amorphous InGeO_x with In/Ge = 5/1 (atomic ratio) by r²SCAN (remark: a learned potential made the glass; not checked against measurements) => Ge coordination number distribution, CN = 4 70 %, Ge coordination number distribution, CN = 5 30 %